DFT results

Calculations on Fe2BaO4 [P6322] with r²SCAN yield a smallest commensurate supercell area on Fe(001) with at most 2% strain of 246 Å² and a lattice mismatch strain with Fe(001) at the best simple match of 23.3 %.

Calculations on Cr2O [C222] with r²SCAN yield a smallest commensurate supercell area on Fe(001) with at most 2% strain of 147 Å² and a lattice mismatch strain with Fe(001) at the best simple match of 10.5 %.